DFT results

- amorphous InGaZnO_x (In/Ga/Zn molar ratio 2/3/1), Ga atom (bonded to 4 O at 1.80 to 1.95 Å), defect-free, quenched sample 1: LAK on r2SCAN geometries (remark: such values missed their lab check; a learned potential made the glass) C_Q (e²qQ/h) of ⁷¹Ga 20.3 MHz
- amorphous InGaZnO_x (In/Ga/Zn molar ratio 4/1/1), Ga atom (bonded to 4 O at 1.85 to 1.91 Å), defect-free, quenched sample 2: r2SCAN with semicore states (remark: such values missed their lab check; a learned potential made the glass) C_Q (e²qQ/h) of ⁷¹Ga 34.4 MHz
- amorphous Ga2O3, Ga atom (bonded to 4 O; 3.33 Å from the defect) at interstitial H (charge -1; as H on metal; nearest metals Ga at 1.5 Å, Ga at 1.9 Å, Ga at 2.9 Å, Ga at 3.2 Å and Ga at 3.3 Å): HSE06 on r2SCAN geometries (remark: such values missed their lab check; a learned potential made the glass; usually not the lowest form at this charge) C_Q (e²qQ/h) of ⁷¹Ga 26.5 MHz
- InGaZnO4 (amorphous), Ga atom (bonded to 4 O; 3.29 Å from the defect) at an O vacancy holding one H (charge -1; as H on metal; the missing O was bonded to 2 In, 1 Ga and 1 Zn; nearest metals In at 1.6 Å, In at 2.0 Å, Zn at 2.2 Å, Ga at 3.3 Å and Ga at 3.4 Å): LAK on r2SCAN geometries (remark: such values missed their lab check; a learned potential made the glass; metals trap two of the electrons, and in HSE06 such forms are almost never as stable as charge +1) C_Q (e²qQ/h) of ⁷¹Ga -11.7 MHz
- amorphous In-Ga oxide (In:Ga = 2:1), Ga atom (bonded to 4 O; 2.60 Å from the defect) at an O vacancy holding one H (charge +1; as H on metal; the missing O was bonded to 2 In and 1 Ga; nearest metals In at 1.9 Å, In at 2.1 Å, Ga at 2.6 Å, Ga at 3.1 Å and Ga at 3.3 Å): LAK on r2SCAN geometries (remark: such values missed their lab check; a learned potential made the glass) C_Q (e²qQ/h) of ⁷¹Ga -19.1 MHz
- amorphous In-Ga-Zn oxide (In:Ga:Zn = 3:2:1), Ga atom (bonded to 4 O; 2.84 Å from the defect) at an O vacancy (charge +2; the missing O was bonded to 2 In, 1 Ga and 1 Zn; nearest metals Zn at 2.5 Å, In at 2.8 Å, Ga at 2.8 Å, In at 3.3 Å and In at 3.5 Å): HSE06 on r2SCAN geometries (remark: such values missed their lab check; a learned potential made the glass; includes a lasting rearrangement of the glass; the sign means little, as η is near 1) C_Q (e²qQ/h) of ⁷¹Ga 34.4 MHz
- non-crystalline In-Ga oxide of metal composition In:Ga = 3:1, Ga atom (bonded to 4 O; 2.88 Å from the defect) at interstitial H (charge -1; as a hydroxyl; nearest metals In at 2.4 Å, In at 2.5 Å, In at 2.6 Å, Ga at 2.9 Å and In at 2.9 Å): LAK on r2SCAN geometries (remark: such values missed their lab check; a learned potential made the glass; it may ionize in a larger cell; metals trap two of the electrons, and in HSE06 such forms are almost never as stable as charge +1) C_Q (e²qQ/h) of ⁷¹Ga -16.0 MHz
- non-crystalline Ga-Zn oxide of metal composition Ga:Zn = 5:1, Ga atom (bonded to 5 O at 1.83 to 2.00 Å), defect-free, quenched sample 1: HSE06 on r2SCAN geometries (remark: such values missed their lab check; a learned potential made the glass) C_Q (e²qQ/h) of ⁷¹Ga -8.1 MHz
- amorphous InGaZnO_x (In/Ga/Zn molar ratio 1/4/1), Ga atom (bonded to 4 O at 1.83 to 1.87 Å) (the 3rd highest in coupling of 4 such), defect-free, quenched sample 1: HSE06 on r2SCAN geometries (remark: such values missed their lab check; a learned potential made the glass) C_Q (e²qQ/h) of ⁷¹Ga -11.6 MHz
- non-crystalline In-Ga oxide of metal composition In:Ga = 1:5, Ga atom (bonded to 4 O; 3.59 Å from the defect) at an O vacancy holding two H (charge 0; as two H on metals; the missing O was bonded to 3 Ga; nearest metals Ga at 2.0 Å, Ga at 2.0 Å, Ga at 2.5 Å, Ga at 3.2 Å and Ga at 3.6 Å): LAK on r2SCAN geometries (remark: such values missed their lab check; a learned potential made the glass) C_Q (e²qQ/h) of ⁷¹Ga 22.7 MHz
- amorphous In-Ga-Zn oxide (In:Ga:Zn = 3:1:2), Ga atom (bonded to 4 O; 3.52 Å from the defect) at an O vacancy holding two H (charge +2; as one H on metal and a hydroxyl; the missing O was bonded to 4 In; nearest metals In at 2.0 Å, In at 2.2 Å, In at 2.3 Å, In at 2.5 Å and Ga at 3.5 Å): LAK on r2SCAN geometries (remark: such values missed their lab check; a learned potential made the glass; includes a lasting rearrangement of the glass) C_Q (e²qQ/h) of ⁷¹Ga 25.3 MHz
- amorphous InGaZnO_x (In/Ga/Zn molar ratio 1/2/1), Ga atom (bonded to 4 O at 1.83 to 1.86 Å), defect-free, quenched sample 3: r2SCAN with semicore states (remark: such values missed their lab check; a learned potential made the glass) C_Q (e²qQ/h) of ⁷¹Ga 10.4 MHz